DFT results

TiCoIr6 (Fm-3m)
functional: r2SCAN
mean surface energy of the equilibrium morphology: 2.60 J m⁻²
dominant facet family's share of the equilibrium crystal shape (ECS) area: 61 %
equilibrium crystal shape (ECS) flatness: 1
equilibrium crystal shape (ECS) elongation: 1
sphericity of the equilibrium crystal shape: 0.93
5 nm particle formation energy: -0.046 eV atom⁻¹

praseodymium nickel bromide (Pr2Ni2Br) (P63/mmc)
functional: r²SCAN+rVV10
mean surface energy of the equilibrium morphology: 0.94 J m⁻²
dominant facet family's share of the equilibrium crystal shape (ECS) area: 35 %
equilibrium crystal shape (ECS) flatness: 1.92
equilibrium crystal shape (ECS) elongation: 1
sphericity of the equilibrium crystal shape: 0.89
5 nm particle formation energy: -0.664 eV atom⁻¹

Ba4Bi3 intermetallic (I-43d), face: (1 0 0)
functional: r²SCAN+rVV10
remark: with most of the surface rearranged
mean surface energy of the equilibrium morphology: 0.54 J m⁻²
dominant facet family's share of the equilibrium crystal shape (ECS) area: 40 %
equilibrium crystal shape (ECS) flatness: 1
equilibrium crystal shape (ECS) elongation: 1
sphericity of the equilibrium crystal shape: 0.96
5 nm particle formation energy: -0.988 eV atom⁻¹

zirconium selenide (Zr3Se) (P4/nmm)
functional: r2SCAN
mean surface energy of the equilibrium morphology: 0.45 J m⁻²
dominant facet family's share of the equilibrium crystal shape (ECS) area: 79 %
equilibrium crystal shape (ECS) flatness: 6.83
equilibrium crystal shape (ECS) elongation: 1
sphericity of the equilibrium crystal shape: 0.53
5 nm particle formation energy: -0.563 eV atom⁻¹

Sc6C3Sb2HF (P3m1)
functional: r2SCAN
mean surface energy of the equilibrium morphology: 0.59 J m⁻²
dominant facet family's share of the equilibrium crystal shape (ECS) area: 66 %
equilibrium crystal shape (ECS) flatness: 3.59
equilibrium crystal shape (ECS) elongation: 1
sphericity of the equilibrium crystal shape: 0.67
5 nm particle formation energy: -1.085 eV atom⁻¹

SrCaLa2Sb2Te2 (I4/mmm), face: (0 0 1)
functional: r2SCAN
mean surface energy of the equilibrium morphology: 0.44 J m⁻²
dominant facet family's share of the equilibrium crystal shape (ECS) area: 66 %
equilibrium crystal shape (ECS) flatness: 1.04
equilibrium crystal shape (ECS) elongation: 1
sphericity of the equilibrium crystal shape: 0.81
5 nm particle formation energy: -1.574 eV atom⁻¹

LuAsO4 (I41/a)
functional: r2SCAN
mean surface energy of the equilibrium morphology: 1.22 J m⁻²
dominant facet family's share of the equilibrium crystal shape (ECS) area: 37 %
equilibrium crystal shape (ECS) flatness: 1.34
equilibrium crystal shape (ECS) elongation: 1
sphericity of the equilibrium crystal shape: 0.94
5 nm particle formation energy: -2.446 eV atom⁻¹

NbNF (P4/mmm), face: (0 0 1)
functional: r²SCAN+rVV10
mean surface energy of the equilibrium morphology: 1.58 J m⁻²
dominant facet family's share of the equilibrium crystal shape (ECS) area: 36 %
equilibrium crystal shape (ECS) flatness: 1.12
equilibrium crystal shape (ECS) elongation: 1
sphericity of the equilibrium crystal shape: 0.91
5 nm particle formation energy: -1.945 eV atom⁻¹

KYThTiO6 (P4/nmm)
functional: r²SCAN+rVV10
mean surface energy of the equilibrium morphology: 0.63 J m⁻²
dominant facet family's share of the equilibrium crystal shape (ECS) area: 58 %
equilibrium crystal shape (ECS) flatness: 3.47
equilibrium crystal shape (ECS) elongation: 1
sphericity of the equilibrium crystal shape: 0.71
5 nm particle formation energy: -3.504 eV atom⁻¹

CsLiCa2Re2O10 (P4/nmm)
functional: r2SCAN
mean surface energy of the equilibrium morphology: 0.18 J m⁻²
dominant facet family's share of the equilibrium crystal shape (ECS) area: 62 %
equilibrium crystal shape (ECS) flatness: 4.42
equilibrium crystal shape (ECS) elongation: 1
5 nm particle formation energy: -2.303 eV atom⁻¹

strontium titanium oxide (Sr4TiO6) (R-3c)
functional: r2SCAN
mean surface energy of the equilibrium morphology: 1.01 J m⁻²
dominant facet family's share of the equilibrium crystal shape (ECS) area: 42 %
equilibrium crystal shape (ECS) flatness: 1
equilibrium crystal shape (ECS) elongation: 1.37
sphericity of the equilibrium crystal shape: 0.94
5 nm particle formation energy: -3.031 eV atom⁻¹

LiW4Si9P15 (P-3m1)
functional: r²SCAN+rVV10
mean surface energy of the equilibrium morphology: 0.61 J m⁻²
dominant facet family's share of the equilibrium crystal shape (ECS) area: 74 %
equilibrium crystal shape (ECS) flatness: 5.26
equilibrium crystal shape (ECS) elongation: 1
sphericity of the equilibrium crystal shape: 0.60
5 nm particle formation energy: -0.145 eV atom⁻¹